PET-OMat-S (machine-learned potential) gives a substitutional gold impurity at the iridium site in A15 V$_3$Ir (Pm$\bar{3}$n) (on 1 of 8 sublattice sites) a substitution energy of 1.66 eV.